Formula; Case; Functional; Remark; Relative energy (polar Pca2_1 film = 0) [meV per formula unit]
m-phase Hf₀.₅Zr₀.₅O₂ with P21/c symmetry; film constrained in plane to the (011) net of the polar phase, biaxially strained by 0%, own lowest-energy orientation, alloy modeled by one Hf₁₆Zr₁₆O₆₄ SQS; HSE06 on r2SCAN+rVV10 geometries; not checked against measurements; 31.5
antipolar orthorhombic (Pbca) ZrO₂ co-doped with 6.25 cat.% Y and 6.25 cat.% Nb; film constrained in plane to the (001) net of the polar phase, biaxially strained by +2%, own lowest-energy orientation, alloy modeled by one Zr₂₈Y₂Nb₂O₆₄ SQS; r²SCAN; not checked against measurements; -7.7
monoclinic (P21/c) ZrO2 with Lu on 6.25% of the cation sites and compensating vacancies on 1.56% of the O sites; clamped to the polar phase's (001) plane at 0% biaxial strain, in its own lowest orientation, one quasi-random Zr30Lu2O63 cell; r²SCAN; not checked against measurements; -38.1
antipolar orthorhombic (Pbca) Hf₀.₅Zr₀.₅O₂ doped with 12.5 cat.% Y, charge-compensated by oxygen vacancies on 3.12% of the O sites; film constrained in plane to the (001) net of the polar phase, biaxially strained by -2%, own lowest-energy orientation, alloy modeled by one Hf₁₄Zr₁₄Y₄O₆₂ SQS; r²SCAN; not checked against measurements; -30.6
P21/c monoclinic phase of ZrO₂ with Nd dopants at 6.25% of cation sites and charge-neutralizing O vacancies at 1.56% of sites; film constrained in plane to the (001) net of the polar phase, biaxially strained by 0%, own lowest-energy orientation, alloy modeled by one Zr₃₀Nd₂O₆₃ SQS; r2SCAN+rVV10; not checked against measurements; -10.1